First-principles data

Si(100)-(2×1), with one OH and one H on each dimer, and every OH on the same side of the row, surface Si atom (bonded to 3 Si, and to F of the adsorbate; 1.5 Å below the adsorbate-free surface's top heavy atom) beside reacted XeF2 (split into Xe (with no bond to the surface) and 2 × F (on Si)), coverage 0.85 per nm²
functional: r²SCAN on r²SCAN+rVV10 geometries
remark: other products may be lower
Bader atomic charge q(Si) in the electronic ground state: 0.80 e
Bader charge on core-ionised Si, counting the hole's positive charge: -0.25 e

amorphous SiO2 with 4.1 Si-CH3 groups/nm², surface Si atom (bonded to 4 O; 2.2 Å below the adsorbate-free surface's top heavy atom) beside reacted Cl2 (split into CH3Cl (with CH3 from the slab, with no bond to the surface) and Cl (on Si)), θ = 0.69 nm⁻²
functional: r²SCAN on r²SCAN+rVV10 geometries
remark: one small patch, and a learned potential made the glass; other products may be lower
Bader atomic charge q(Si) in the electronic ground state: 3.23 e
Bader charge on core-ionised Si, counting the hole's positive charge: 3.48 e

bare (0001) face of beta-Si3N4, surface Si atom (bonded to 3 N, and to Cl of the adsorbate; 0.2 Å below the adsorbate-free surface's top heavy atom) beside reacted BCl3 (split into BCl2 (on N and Si) and Cl (on Si)), θ = 0.67 nm⁻²
functional: r²SCAN on r²SCAN+rVV10 geometries
remark: the surface is metastable, as it has a lower form; other products may be lower
Bader atomic charge q(Si) in the electronic ground state: 3.04 e
Bader charge on core-ionised Si, counting the hole's positive charge: 2.86 e